Simulation summary

At the DFT-HSE06 level, tetragonal Cd3Sr5Sb3F7 in #129 shows a hole Fermi surface complexity factor (HSE06) of 2.8, a minimum effective mass of holes over all directions at the HSE06 level of 0.25 m₀, a minimum vertical separation between the two highest valence bands near the VBM (HSE06) of 0.00 eV, an assured N_v*K* for holes (HSE06) of 2.8 and an assured hole density-of-states effective mass (HSE06) of 0.73 m₀.